Relaxed structures from a DFT study of Pd at the Σ7 (111) twist grain boundary in fcc Cu

They can include metastable forms and reference structures, such as a clean host or a free molecule. Learned potentials proposed many of the starting structures, and made any amorphous part.

A periodic cell (Cu272Pd), relaxed in r2SCAN with the first 42 atoms held:
273
Lattice="10.0342 5.7932 0 -10.0342 5.7932 0 0.9193 1.8469 27.0566" pbc="T T T"
Cu -2.649 2.04 0.041
Cu -4.966 2.892 0.038
Cu 1.723 2.892 0.038
Cu -0.711 3.716 0.015
Cu 5.978 3.716 0.015
Cu -7.898 6.226 0.034
Cu -1.209 6.226 0.034
Cu 5.481 6.226 0.034
Cu -5.994 7.833 0.041
Cu 0.696 7.833 0.041
Cu -1.621 8.685 0.038
Cu 2.634 9.509 0.015
Cu -0.296 1.278 0.087
Cu -3.052 4.601 0.088
Cu 3.637 4.601 0.088
Cu -5.489 5.315 0.107
Cu 1.201 5.315 0.107
Cu 7.89 5.315 0.107
Cu -3.64 7.071 0.087
Cu 3.049 7.071 0.087
Cu 0.293 10.394 0.088
Cu 1.228 2.668 24.914
Cu -2.705 5.989 24.91
Cu 3.984 5.988 24.91
Cu -4.551 7.746 24.891
Cu 2.138 7.746 24.891
Cu 8.828 7.746 24.891
Cu -2.117 8.461 24.914
Cu 4.572 8.461 24.914
Cu 0.64 11.782 24.91
Cu 3.565 3.552 24.982
Cu -0.69 4.374 24.962
Cu -5.063 5.232 24.956
Cu 1.626 5.232 24.956
Cu -6.964 6.836 24.963
Cu -0.274 6.836 24.963
Cu 6.415 6.836 24.963
Cu 0.22 9.345 24.982
Cu 6.91 9.345 24.982
Cu -4.034 10.167 24.962
Cu 2.655 10.167 24.962
Cu -1.718 11.024 24.956
Cu 2.634 1.785 2.118
Cu 0.251 2.63 2.11
Cu -2.138 3.434 2.108
Cu 4.553 3.434 2.108
Cu -4.52 4.264 2.134
Cu 2.169 4.264 2.133
Cu -6.938 5.095 2.113
Cu -0.249 5.096 2.114
Cu 6.441 5.096 2.115
Cu -9.314 5.941 2.128
Cu -2.625 5.941 2.129
Cu 4.065 5.941 2.131
Cu -5.02 6.749 2.131
Cu 1.669 6.748 2.133
Cu 8.358 6.749 2.133
Cu -0.71 7.578 2.118
Cu 5.978 7.578 2.12
Cu -3.092 8.424 2.11
Cu 3.597 8.423 2.111
Cu 1.208 9.226 2.107
Cu -1.175 10.057 2.133
Cu 1.2 1.513 4.178
Cu -1.187 2.337 4.178
Cu -3.573 3.16 4.184
Cu 3.117 3.16 4.182
Cu -5.966 3.992 4.181
Cu 0.722 3.994 4.18
Cu -1.67 4.818 4.178
Cu 5.021 4.817 4.181
Cu -4.054 5.646 4.188
Cu 2.635 5.645 4.19
Cu 9.324 5.645 4.187
Cu -6.446 6.471 4.18
Cu 0.242 6.469 4.184
Cu 6.931 6.471 4.186
Cu -2.142 7.306 4.181
Cu 4.546 7.305 4.184
Cu -4.528 8.13 4.178
Cu 2.159 8.127 4.179
Cu -0.228 8.951 4.182
Cu -2.621 9.787 4.183
Cu 1.676 10.608 4.176
Cu -0.235 1.23 6.239
Cu 1.677 2.884 6.239
Cu -0.716 3.715 6.239
Cu -3.102 4.538 6.247
Cu 3.589 4.536 6.247
Cu -5.487 5.366 6.243
Cu 1.2 5.365 6.249
Cu 7.891 5.366 6.249
Cu -7.879 6.193 6.233
Cu -1.19 6.194 6.244
Cu 5.5 6.193 6.246
Cu -3.573 7.024 6.242
Cu 3.112 7.021 6.247
Cu -5.964 7.848 6.241
Cu 0.723 7.844 6.245
Cu 7.412 7.849 6.248
Cu -1.666 8.676 6.246
Cu 5.022 8.676 6.247
Cu -4.055 9.506 6.246
Cu 2.632 9.502 6.24
Cu 0.243 10.327 6.24
Cu 0.231 2.614 8.292
Cu -2.152 3.432 8.313
Cu 4.542 3.429 8.313
Cu -4.536 4.255 8.31
Cu 2.154 4.251 8.31
Cu -6.92 5.086 8.292
Cu -0.234 5.09 8.308
Cu 6.459 5.089 8.31
Cu -2.623 5.914 8.305
Cu 4.065 5.912 8.305
Cu -5 6.745 8.298
Cu 1.68 6.74 8.314
Cu 8.368 6.744 8.313
Cu -7.4 7.569 8.29
Cu -0.713 7.566 8.311
Cu 5.976 7.567 8.312
Cu -3.103 8.401 8.31
Cu 3.583 8.399 8.309
Cu 1.194 9.216 8.302
Cu -1.189 10.047 8.309
Cu 0.718 11.705 8.286
Cu 1.172 1.519 10.309
Cu -6.408 6.467 10.331
Cu 1.682 10.59 10.327
Cu -1.199 2.334 10.385
Cu -3.587 3.136 10.384
Cu 3.103 3.131 10.382
Cu 0.717 3.985 10.371
Cu -1.66 4.811 10.365
Cu 5.03 4.809 10.363
Cu -4.051 5.618 10.366
Cu 2.636 5.614 10.365
Cu 0.259 6.463 10.38
Cu 6.95 6.463 10.38
Cu -2.157 7.296 10.363
Cu 4.532 7.294 10.361
Cu -4.537 8.125 10.386
Cu 2.149 8.122 10.387
Cu -0.241 8.929 10.384
Cu -2.621 9.776 10.376
Cu 4.064 9.775 10.374
Cu -0.707 11.412 10.361
Cu -7.873 6.26 12.234
Cu -3.044 4.488 12.414
Cu 3.649 4.482 12.415
Cu -1.189 6.242 12.392
Cu 5.503 6.241 12.389
Cu -3.625 6.957 12.411
Cu 3.065 6.954 12.408
Cu 9.766 6.957 12.403
Cu 0.318 10.287 12.41
Cu 1.625 2.872 12.451
Cu -0.689 3.722 12.457
Cu -5.478 5.339 12.465
Cu 1.219 5.332 12.461
Cu 7.915 5.335 12.464
Cu -5.972 7.839 12.481
Cu 0.719 7.842 12.48
Cu 7.414 7.843 12.48
Cu -1.711 8.671 12.46
Cu 4.975 8.667 12.452
Cu -4.031 9.516 12.45
Cu 2.657 9.518 12.457
Cu 2.635 2.449 14.606
Cu -1.749 3.259 14.594
Cu 0.689 4.084 14.573
Cu -3.647 4.959 14.645
Cu 3.032 4.968 14.639
Cu -5.461 6.6 14.598
Cu 1.178 6.567 14.594
Cu 7.866 6.579 14.593
Cu 3.618 7.424 14.649
Cu -0.718 8.176 14.604
Cu 5.982 8.181 14.598
Cu 1.602 8.99 14.594
Cu -5.085 9.053 14.588
Cu 4.082 9.837 14.575
Cu -2.668 9.863 14.573
Cu -0.361 10.725 14.635
Pd 2.115 11.471 14.574
Cu 0.227 1.676 14.653
Cu -1.23 5.676 14.671
Cu 5.459 5.677 14.667
Cu -3.07 7.434 14.65
Cu -0.273 3.001 16.682
Cu 2.119 3.809 16.674
Cu -2.186 4.628 16.702
Cu 4.501 4.628 16.694
Cu -6.447 5.459 16.69
Cu 0.228 5.461 16.682
Cu 6.919 5.459 16.676
Cu -4.077 6.304 16.697
Cu 2.607 6.308 16.691
Cu 9.297 6.3 16.686
Cu -8.382 7.125 16.701
Cu -1.689 7.112 16.701
Cu 5.003 7.114 16.695
Cu -5.998 7.944 16.68
Cu 0.691 7.937 16.686
Cu 7.387 7.94 16.681
Cu -3.62 8.786 16.674
Cu 3.077 8.791 16.672
Cu -1.234 9.585 16.673
Cu 5.472 9.588 16.674
Cu 1.144 10.409 16.708
Cu 1.171 2.71 18.745
Cu 3.558 3.531 18.749
Cu 5.951 4.365 18.746
Cu -5.034 5.189 18.748
Cu 1.655 5.193 18.747
Cu 6.431 6.843 18.749
Cu -4.563 7.677 18.746
Cu 2.128 7.679 18.746
Cu 8.818 7.676 18.745
Cu -2.178 8.501 18.746
Cu 4.515 8.502 18.743
Cu 2.606 10.157 18.748
Cu -1.691 10.983 18.744
Cu -3.13 3.53 18.752
Cu -0.738 4.365 18.753
Cu -2.649 6.017 18.759
Cu 4.04 6.017 18.752
Cu -6.948 6.844 18.751
Cu -0.26 6.843 18.754
Cu 0.209 9.322 18.754
Cu 0.694 11.811 18.753
Cu -1.696 3.258 20.814
Cu 0.699 4.093 20.811
Cu -3.604 4.915 20.819
Cu 3.086 4.915 20.816
Cu -1.218 5.74 20.818
Cu 5.472 5.74 20.813
Cu -5.521 6.575 20.811
Cu 1.169 6.576 20.811
Cu 7.858 6.574 20.809
Cu -3.131 7.4 20.808
Cu 3.561 7.4 20.806
Cu 10.25 7.4 20.807
Cu -7.433 8.228 20.816
Cu -0.746 8.227 20.817
Cu 5.945 8.227 20.815
Cu -5.041 9.054 20.813
Cu 1.648 9.053 20.814
Cu -2.647 9.887 20.809
Cu 4.042 9.886 20.811
Cu -0.26 10.709 20.817
Cu 2.127 11.533 20.813
Cu -0.246 2.997 22.863
Cu 2.136 3.827 22.89
Cu -2.164 4.629 22.887
Cu 4.525 4.63 22.886
Cu 0.217 5.476 22.878
Cu 6.906 5.475 22.877
Cu -4.092 6.305 22.866
Cu 2.598 6.305 22.864
Cu -8.386 7.113 22.868
Cu -1.698 7.113 22.87
Cu 4.993 7.113 22.869
Cu -6.01 7.958 22.882
Cu 0.68 7.958 22.883
Cu 7.369 7.957 22.882
Cu -3.591 8.791 22.862
Cu 3.098 8.79 22.863
Cu -1.21 9.62 22.89
Cu 5.479 9.62 22.89
Cu 1.18 10.423 22.886
Cu 3.561 11.269 22.877
Cu -0.747 12.098 22.864

A periodic cell (Cu272Pd), relaxed in r2SCAN with the first 42 atoms held:
273
Lattice="10.0342 5.7932 0 -10.0342 5.7932 0 0.9193 1.8469 27.0566" pbc="T T T"
Cu -2.649 2.04 0.041
Cu -4.966 2.892 0.038
Cu 1.723 2.892 0.038
Cu -0.711 3.716 0.015
Cu 5.978 3.716 0.015
Cu -7.898 6.226 0.034
Cu -1.209 6.226 0.034
Cu 5.481 6.226 0.034
Cu -5.994 7.833 0.041
Cu 0.696 7.833 0.041
Cu -1.621 8.685 0.038
Cu 2.634 9.509 0.015
Cu -0.296 1.278 0.087
Cu -3.052 4.601 0.088
Cu 3.637 4.601 0.088
Cu -5.489 5.315 0.107
Cu 1.201 5.315 0.107
Cu 7.89 5.315 0.107
Cu -3.64 7.071 0.087
Cu 3.049 7.071 0.087
Cu 0.293 10.394 0.088
Cu 1.228 2.668 24.914
Cu -2.705 5.989 24.91
Cu 3.984 5.988 24.91
Cu -4.551 7.746 24.891
Cu 2.138 7.746 24.891
Cu 8.828 7.746 24.891
Cu -2.117 8.461 24.914
Cu 4.572 8.461 24.914
Cu 0.64 11.782 24.91
Cu 3.565 3.552 24.982
Cu -0.69 4.374 24.962
Cu -5.063 5.232 24.956
Cu 1.626 5.232 24.956
Cu -6.964 6.836 24.963
Cu -0.274 6.836 24.963
Cu 6.415 6.836 24.963
Cu 0.22 9.345 24.982
Cu 6.91 9.345 24.982
Cu -4.034 10.167 24.962
Cu 2.655 10.167 24.962
Cu -1.718 11.024 24.956
Cu 2.634 1.782 2.119
Cu 0.252 2.627 2.111
Cu -2.137 3.431 2.107
Cu 4.552 3.431 2.107
Cu -4.52 4.261 2.133
Cu 2.169 4.261 2.134
Cu -6.938 5.094 2.114
Cu -0.249 5.093 2.114
Cu 6.44 5.093 2.114
Cu -9.314 5.939 2.129
Cu -2.625 5.939 2.129
Cu 4.064 5.939 2.129
Cu -5.021 6.746 2.132
Cu 1.669 6.746 2.132
Cu 8.358 6.746 2.132
Cu -0.711 7.575 2.118
Cu 5.978 7.575 2.118
Cu -3.093 8.421 2.11
Cu 3.597 8.421 2.11
Cu 1.208 9.224 2.107
Cu -1.176 10.055 2.133
Cu 1.201 1.508 4.182
Cu -1.185 2.331 4.18
Cu -3.572 3.153 4.181
Cu 3.117 3.154 4.184
Cu -5.966 3.989 4.181
Cu 0.723 3.988 4.182
Cu -1.669 4.811 4.177
Cu 5.02 4.811 4.177
Cu -4.054 5.641 4.187
Cu 2.635 5.641 4.189
Cu 9.324 5.641 4.188
Cu -6.447 6.466 4.185
Cu 0.243 6.466 4.182
Cu 6.931 6.465 4.181
Cu -2.144 7.301 4.181
Cu 4.545 7.301 4.18
Cu -4.53 8.124 4.179
Cu 2.16 8.125 4.178
Cu -0.228 8.948 4.182
Cu -2.622 9.781 4.18
Cu 1.676 10.605 4.178
Cu -0.233 1.222 6.245
Cu 1.678 2.876 6.245
Cu -0.712 3.704 6.243
Cu -3.101 4.527 6.242
Cu 3.588 4.528 6.246
Cu -5.487 5.36 6.247
Cu 1.201 5.359 6.247
Cu 7.889 5.358 6.244
Cu -7.88 6.186 6.243
Cu -1.189 6.185 6.239
Cu 5.497 6.186 6.239
Cu -3.578 7.015 6.242
Cu 3.11 7.017 6.243
Cu -5.966 7.84 6.248
Cu 0.724 7.84 6.243
Cu 7.412 7.837 6.244
Cu -1.667 8.669 6.242
Cu 5.022 8.669 6.242
Cu -4.058 9.497 6.241
Cu 2.633 9.5 6.241
Cu 0.244 10.323 6.242
Cu 0.239 2.597 8.308
Cu -2.149 3.413 8.304
Cu 4.542 3.419 8.314
Cu -4.535 4.243 8.305
Cu 2.155 4.243 8.309
Cu -6.917 5.082 8.303
Cu -0.231 5.079 8.306
Cu 6.453 5.081 8.299
Cu -2.624 5.898 8.294
Cu 4.062 5.905 8.298
Cu -5.006 6.735 8.314
Cu 1.679 6.735 8.31
Cu 8.368 6.729 8.31
Cu -7.402 7.557 8.309
Cu -0.711 7.556 8.301
Cu 5.975 7.556 8.303
Cu -3.107 8.389 8.302
Cu 3.583 8.392 8.303
Cu 1.2 9.216 8.305
Cu -1.19 10.038 8.301
Cu 0.72 11.697 8.303
Cu -1.661 4.779 10.347
Cu -2.159 7.262 10.336
Cu -2.635 9.777 10.348
Cu 1.189 1.49 10.358
Cu -1.196 2.31 10.381
Cu -3.587 3.12 10.376
Cu 3.105 3.125 10.382
Cu 0.722 3.969 10.374
Cu 5.021 4.804 10.356
Cu -4.053 5.602 10.361
Cu 2.631 5.61 10.36
Cu -6.421 6.458 10.375
Cu 0.26 6.454 10.373
Cu 6.943 6.454 10.372
Cu 4.528 7.287 10.352
Cu -4.532 8.116 10.395
Cu 2.151 8.116 10.381
Cu -0.224 8.924 10.359
Cu 4.067 9.765 10.369
Cu 1.696 10.598 10.353
Cu -0.71 11.397 10.364
Cu -0.682 3.686 12.45
Cu -3.045 4.457 12.409
Cu 3.631 4.484 12.408
Cu -7.861 6.236 12.383
Cu -1.175 6.151 12.364
Cu 5.489 6.244 12.382
Cu -3.642 6.912 12.423
Cu 3.068 6.946 12.406
Cu 9.766 6.942 12.406
Cu 0.344 10.293 12.407
Cu 1.633 2.862 12.457
Cu -5.475 5.322 12.46
Cu 1.222 5.32 12.464
Cu 7.892 5.367 12.468
Cu -5.967 7.842 12.482
Cu 0.747 7.821 12.487
Cu 7.41 7.832 12.48
Pd -1.71 8.645 12.493
Cu 4.974 8.659 12.453
Cu -4.073 9.545 12.457
Cu 2.667 9.502 12.453
Cu 0.262 1.651 14.645
Cu 2.63 2.397 14.602
Cu -1.747 3.271 14.589
Cu 0.688 4.082 14.572
Cu -3.658 4.974 14.63
Cu 3.033 4.96 14.638
Cu -5.51 6.583 14.591
Cu 1.195 6.58 14.6
Cu 7.873 6.596 14.603
Cu 3.614 7.443 14.644
Cu 5.976 8.202 14.6
Cu -5.091 9.05 14.6
Cu 1.608 9.051 14.594
Cu -2.67 9.895 14.612
Cu 4.035 9.875 14.573
Cu -0.326 10.75 14.629
Cu -1.23 5.699 14.672
Cu 5.454 5.69 14.667
Cu -3.077 7.45 14.661
Cu -0.684 8.187 14.698
Cu 2.104 11.474 14.663
Cu -0.272 3.003 16.671
Cu 2.119 3.805 16.667
Cu -2.19 4.637 16.693
Cu 4.502 4.635 16.696
Cu -6.465 5.467 16.673
Cu 0.23 5.469 16.678
Cu 6.914 5.474 16.686
Cu -4.085 6.311 16.687
Cu 2.613 6.309 16.691
Cu 9.296 6.31 16.686
Cu -8.38 7.12 16.692
Cu -1.693 7.117 16.718
Cu 5.002 7.125 16.694
Cu -5.998 7.947 16.681
Cu 0.709 7.946 16.708
Cu 7.383 7.954 16.681
Cu -3.619 8.795 16.687
Cu 3.078 8.796 16.673
Cu -1.227 9.606 16.691
Cu 5.465 9.603 16.665
Cu 1.153 10.425 16.692
Cu 1.169 2.715 18.741
Cu -3.133 3.539 18.748
Cu 3.557 3.537 18.748
Cu -0.739 4.372 18.745
Cu -5.038 5.196 18.742
Cu 1.655 5.196 18.743
Cu -6.95 6.848 18.747
Cu -4.563 7.682 18.749
Cu 8.818 7.684 18.744
Cu 4.516 8.51 18.743
Cu 2.604 10.163 18.745
Cu 5.95 4.372 18.752
Cu -2.653 6.021 18.758
Cu 4.043 6.023 18.753
Cu -0.258 6.847 18.76
Cu 6.43 6.852 18.752
Cu 2.134 7.682 18.753
Cu -2.176 8.509 18.755
Cu 0.213 9.332 18.758
Cu -1.691 10.993 18.751
Cu 0.694 11.817 18.751
Cu -1.697 3.264 20.811
Cu 0.698 4.097 20.808
Cu -3.607 4.919 20.817
Cu 3.086 4.92 20.815
Cu -1.219 5.743 20.816
Cu 5.472 5.745 20.816
Cu -5.522 6.578 20.81
Cu 1.17 6.578 20.814
Cu 7.858 6.581 20.812
Cu -3.131 7.404 20.81
Cu 3.563 7.404 20.808
Cu 10.249 7.405 20.805
Cu -7.434 8.232 20.813
Cu -0.744 8.232 20.82
Cu 5.945 8.233 20.815
Cu -5.042 9.057 20.814
Cu 1.649 9.057 20.816
Cu -2.647 9.892 20.814
Cu 4.041 9.89 20.808
Cu -0.26 10.714 20.818
Cu 2.127 11.537 20.812
Cu -0.247 2.999 22.862
Cu 2.135 3.829 22.888
Cu -2.165 4.632 22.887
Cu 4.525 4.632 22.886
Cu 0.217 5.477 22.878
Cu 6.907 5.478 22.878
Cu -4.093 6.307 22.865
Cu 2.598 6.307 22.865
Cu -8.386 7.116 22.867
Cu -1.697 7.115 22.87
Cu 4.993 7.116 22.87
Cu -6.01 7.959 22.882
Cu 0.68 7.96 22.884
Cu 7.369 7.961 22.883
Cu -3.592 8.792 22.864
Cu 3.098 8.792 22.863
Cu -1.209 9.623 22.891
Cu 5.479 9.622 22.889
Cu 1.181 10.426 22.887
Cu 3.561 11.271 22.878
Cu -0.747 12.101 22.865

A periodic cell (Cu272Pd), relaxed in r2SCAN with the first 42 atoms held:
273
Lattice="10.0342 5.7932 0 -10.0342 5.7932 0 0.9193 1.8469 27.0566" pbc="T T T"
Cu -2.649 2.04 0.041
Cu -4.966 2.892 0.038
Cu 1.723 2.892 0.038
Cu -0.711 3.716 0.015
Cu 5.978 3.716 0.015
Cu -7.898 6.226 0.034
Cu -1.209 6.226 0.034
Cu 5.481 6.226 0.034
Cu -5.994 7.833 0.041
Cu 0.696 7.833 0.041
Cu -1.621 8.685 0.038
Cu 2.634 9.509 0.015
Cu -0.296 1.278 0.087
Cu -3.052 4.601 0.088
Cu 3.637 4.601 0.088
Cu -5.489 5.315 0.107
Cu 1.201 5.315 0.107
Cu 7.89 5.315 0.107
Cu -3.64 7.071 0.087
Cu 3.049 7.071 0.087
Cu 0.293 10.394 0.088
Cu 1.228 2.668 24.914
Cu -2.705 5.989 24.91
Cu 3.984 5.988 24.91
Cu -4.551 7.746 24.891
Cu 2.138 7.746 24.891
Cu 8.828 7.746 24.891
Cu -2.117 8.461 24.914
Cu 4.572 8.461 24.914
Cu 0.64 11.782 24.91
Cu 3.565 3.552 24.982
Cu -0.69 4.374 24.962
Cu -5.063 5.232 24.956
Cu 1.626 5.232 24.956
Cu -6.964 6.836 24.963
Cu -0.274 6.836 24.963
Cu 6.415 6.836 24.963
Cu 0.22 9.345 24.982
Cu 6.91 9.345 24.982
Cu -4.034 10.167 24.962
Cu 2.655 10.167 24.962
Cu -1.718 11.024 24.956
Cu 2.633 1.786 2.119
Cu 0.25 2.631 2.11
Cu -2.139 3.434 2.107
Cu 4.551 3.434 2.109
Cu -4.521 4.264 2.133
Cu 2.168 4.264 2.135
Cu -6.939 5.096 2.114
Cu -0.25 5.096 2.114
Cu 6.439 5.096 2.115
Cu -9.316 5.942 2.128
Cu -2.625 5.941 2.129
Cu 4.063 5.941 2.13
Cu -5.021 6.75 2.132
Cu 1.668 6.748 2.132
Cu 8.357 6.749 2.132
Cu -0.712 7.578 2.118
Cu 5.977 7.579 2.119
Cu -3.094 8.424 2.11
Cu 3.595 8.424 2.11
Cu 1.207 9.227 2.107
Cu -1.177 10.057 2.132
Cu 1.198 1.514 4.18
Cu -1.189 2.337 4.179
Cu -3.576 3.161 4.183
Cu 3.115 3.16 4.185
Cu -5.968 3.995 4.18
Cu 0.721 3.993 4.183
Cu -1.672 4.816 4.178
Cu 5.017 4.818 4.18
Cu -4.056 5.647 4.187
Cu 2.632 5.646 4.191
Cu 9.321 5.647 4.186
Cu -6.448 6.472 4.183
Cu 0.24 6.47 4.183
Cu 6.928 6.472 4.183
Cu -2.146 7.306 4.181
Cu 4.543 7.307 4.182
Cu -4.532 8.13 4.18
Cu 2.157 8.129 4.178
Cu -0.23 8.953 4.179
Cu -2.625 9.787 4.18
Cu 1.673 10.611 4.175
Cu -0.238 1.232 6.241
Cu 1.674 2.884 6.246
Cu -0.717 3.713 6.245
Cu -3.104 4.538 6.246
Cu 3.585 4.538 6.248
Cu -5.489 5.369 6.244
Cu 1.197 5.366 6.25
Cu 7.884 5.368 6.244
Cu -7.882 6.196 6.238
Cu -1.194 6.191 6.24
Cu 5.494 6.196 6.243
Cu -3.58 7.024 6.245
Cu 3.108 7.024 6.247
Cu -5.969 7.849 6.248
Cu 0.719 7.846 6.241
Cu 7.407 7.851 6.245
Cu -1.671 8.676 6.24
Cu 5.018 8.679 6.246
Cu -4.061 9.507 6.244
Cu 2.63 9.507 6.237
Cu 0.239 10.331 6.237
Cu 0.233 2.608 8.307
Cu -2.154 3.433 8.313
Cu 4.537 3.432 8.313
Cu -4.538 4.257 8.309
Cu 2.15 4.254 8.311
Cu -6.918 5.093 8.293
Cu -0.237 5.087 8.309
Cu 6.451 5.092 8.307
Cu -2.629 5.914 8.304
Cu 4.059 5.916 8.304
Cu -5.012 6.746 8.313
Cu 1.674 6.744 8.313
Cu 8.359 6.748 8.304
Cu -7.405 7.568 8.309
Cu -0.72 7.56 8.297
Cu 5.969 7.57 8.31
Cu -3.111 8.402 8.308
Cu 3.576 8.404 8.308
Cu 1.192 9.223 8.293
Cu -1.198 10.048 8.296
Cu 0.715 11.711 8.288
Cu -0.253 8.914 10.34
Cu 1.699 10.609 10.317
Cu -0.723 11.421 10.335
Cu 1.18 1.502 10.356
Cu -1.203 2.335 10.384
Cu -3.591 3.141 10.383
Cu 3.098 3.138 10.384
Cu 0.716 3.981 10.375
Cu -1.664 4.813 10.365
Cu 5.024 4.813 10.361
Cu -4.059 5.622 10.367
Cu 2.63 5.621 10.365
Cu -6.433 6.466 10.378
Cu 0.253 6.461 10.379
Cu 6.939 6.468 10.377
Cu -2.165 7.297 10.362
Cu 4.522 7.3 10.359
Cu -4.547 8.127 10.385
Cu 2.139 8.13 10.384
Cu -2.629 9.777 10.371
Cu 4.065 9.778 10.371
Cu 0.311 10.272 12.27
Cu -3.046 4.495 12.414
Cu 3.641 4.491 12.411
Cu -7.892 6.238 12.384
Cu 5.489 6.249 12.389
Cu -1.195 6.251 12.394
Cu -3.63 6.966 12.409
Cu 3.053 6.965 12.409
Cu 9.744 6.953 12.401
Cu -4.042 9.519 12.446
Cu 2.654 9.526 12.447
Cu 1.622 2.873 12.458
Cu -0.693 3.727 12.457
Cu -5.477 5.34 12.465
Cu 1.212 5.336 12.459
Cu 7.892 5.343 12.456
Cu -5.98 7.843 12.481
Cu 0.712 7.85 12.478
Cu 7.402 7.853 12.477
Cu -1.714 8.68 12.46
Cu 4.968 8.673 12.455
Cu 0.275 1.679 14.638
Cu 2.637 2.397 14.599
Cu -1.745 3.255 14.594
Cu 0.697 4.084 14.572
Cu -3.653 4.955 14.645
Cu 3.035 4.952 14.64
Cu -5.488 6.582 14.595
Cu 1.196 6.573 14.589
Cu 7.831 6.603 14.595
Cu 3.627 7.421 14.647
Cu -0.713 8.137 14.604
Cu 5.971 8.197 14.602
Cu -5.089 9.04 14.589
Cu 1.65 9.01 14.596
Cu -2.696 9.847 14.572
Cu 4.052 9.861 14.572
Pd -0.303 10.741 14.566
Cu -1.226 5.665 14.668
Cu 5.454 5.673 14.667
Cu -3.074 7.419 14.652
Cu 2.179 11.479 14.673
Cu -0.266 3.002 16.674
Cu 2.124 3.796 16.668
Cu -2.183 4.625 16.701
Cu 4.505 4.623 16.696
Cu -6.446 5.457 16.687
Cu 0.236 5.463 16.677
Cu 6.923 5.455 16.677
Cu -4.077 6.3 16.696
Cu 2.613 6.301 16.688
Cu 9.296 6.319 16.706
Cu -8.376 7.111 16.69
Cu -1.685 7.106 16.702
Cu 5.01 7.11 16.697
Cu -5.995 7.938 16.681
Cu 0.701 7.942 16.68
Cu 7.385 7.944 16.686
Cu -3.617 8.781 16.676
Cu 3.089 8.782 16.677
Cu -1.229 9.577 16.686
Cu 5.472 9.59 16.675
Cu 1.176 10.417 16.706
Cu 1.174 2.706 18.741
Cu 3.561 3.53 18.749
Cu -0.733 4.365 18.748
Cu 5.955 4.362 18.747
Cu 1.659 5.188 18.743
Cu -6.946 6.841 18.749
Cu -0.254 6.843 18.75
Cu -4.56 7.675 18.748
Cu 2.132 7.675 18.744
Cu 8.821 7.679 18.75
Cu -2.173 8.498 18.747
Cu 4.521 8.499 18.746
Cu -1.687 10.981 18.747
Cu -3.128 3.53 18.755
Cu -5.03 5.188 18.751
Cu -2.647 6.015 18.758
Cu 4.043 6.016 18.753
Cu 6.435 6.84 18.75
Cu 0.217 9.322 18.752
Cu 2.613 10.155 18.751
Cu 0.7 11.809 18.755
Cu -1.693 3.26 20.815
Cu 0.701 4.091 20.809
Cu -3.601 4.914 20.821
Cu 3.088 4.915 20.816
Cu -1.214 5.74 20.815
Cu 5.474 5.739 20.814
Cu -5.52 6.573 20.811
Cu 1.172 6.573 20.809
Cu 7.861 6.574 20.811
Cu -3.128 7.399 20.809
Cu 3.563 7.399 20.806
Cu 10.253 7.399 20.807
Cu -7.431 8.227 20.814
Cu -0.742 8.226 20.816
Cu 5.949 8.226 20.816
Cu -5.038 9.052 20.813
Cu 1.651 9.051 20.814
Cu -2.645 9.885 20.811
Cu 4.046 9.884 20.812
Cu -0.257 10.708 20.816
Cu 2.13 11.532 20.815
Cu -0.245 2.996 22.863
Cu 2.137 3.826 22.889
Cu -2.162 4.63 22.888
Cu 4.526 4.629 22.886
Cu 0.219 5.474 22.876
Cu 6.907 5.475 22.878
Cu -4.092 6.304 22.865
Cu 2.599 6.304 22.864
Cu -8.385 7.113 22.868
Cu -1.695 7.113 22.87
Cu 4.994 7.113 22.868
Cu -6.008 7.957 22.882
Cu 0.681 7.957 22.882
Cu 7.371 7.957 22.883
Cu -3.59 8.79 22.864
Cu 3.099 8.789 22.863
Cu -1.208 9.62 22.889
Cu 5.481 9.619 22.89
Cu 1.182 10.423 22.887
Cu 3.562 11.268 22.879
Cu -0.745 12.098 22.864
